compound & space group & functional & energy gain of the FM state over the most stable alternative spin configuration [meV per magnetic atom] \\
\hline
TiCuIn & P63/mmc & r²SCAN & -14.4 \\
VCo & Pm-3m & r²SCAN & 78 \\